First-principles data

Compound, Symmetry, System, Method, Remark, Debye temperature from elastic constants [K]
YScTa2Ir4Sb4, Pm, superlattice with a 1 + 1 repeat, PET-MAD-S 1.6 (machine-learned potential), -, 273.8
Ba2MoWO8, I-4, 1 + 1 superlattice, SevenNet-l3i5 (machine-learned potential), -, 262.9
Co2CuAl3, Cmmm, -, SevenNet-0 (machine-learned potential), -, 396.4
Zr2Pd4ZnGa, P-3m1, superlattice with a 1 + 1 repeat, PET-OMAD-S (machine-learned potential), -, 287.9
FeCo2Pt2Pd3, I4mm, superlattice with a 1 + 1 repeat, EAM (force field), -, 306.8
Pt2AuZn, P4/mmm, -, HSE, -, 242.0
Zn2Hg4TeSSe4, Cm, superlattice with a 1 + 1 repeat, MACE-MPA-0 (machine-learned potential), -, 162.4
MnPd2Si, Cmcm, -, MACE-MPA-0 (machine-learned potential), doubtful: it relaxed to a cell whose proportions differ from the given one's by over 8%, 311.2
AlGaTe2, P4/nmm, superlattice with a 2 + 2 repeat, GGA-PBEsol, -, 235.4
InBiTeSe, R3m, 1 + 1 superlattice, GGA-PBEsol, -, 191.4
MoPt2Pd2, C2/m, -, EAM (force field), -, 236.5
InGaP2, P3m1, superlattice with a 3 + 3 repeat, GGA-PBEsol, -, 344.6
Ti4GeBCP, P3m1, superlattice with a 1 + 1 repeat, PET-OMat-S (machine-learned potential), -, 616.6
NaLiTiCrSe4, P2/m, superlattice with a 1 + 1 repeat, MACE-MPA-0 (machine-learned potential), -, 293.4
MnNi5, Amm2, -, MACE-MPA-0 (machine-learned potential), -, 431.7
BaSrCa2Ag2, Amm2, 1 + 1 superlattice, MACE-MPA-0 (machine-learned potential), -, 164.0
SrCaIr2O6, Amm2, 1 + 1 superlattice, SevenNet-l3i5 (machine-learned potential), -, 393.9
Ti4Zn2ON, Amm2, superlattice with a 1 + 1 repeat, SevenNet-0 (machine-learned potential), -, 462.9
Rb2SrCaAsP, Pm, superlattice with a 2 + 2 repeat, GGA-PBEsol, -, 176.9
IrRuO4, P2_1/c, superlattice with a 1 + 1 repeat, SevenNet-l3i5 (machine-learned potential), -, 495.6
AlGaN2, P3m1, superlattice with a 2 + 2 repeat, PET-MAD-S 1.6 (machine-learned potential), -, 741.0
MnCo6Pt, Pmm2, -, MACE-MPA-0 (machine-learned potential), -, 406.3
TaCoMo, Imma, 1 + 1 superlattice, EAM (force field), -, 300.1
In4SbAs2P, Pm, superlattice with a 2 + 2 repeat, PET-OMat-S (machine-learned potential), -, 226.1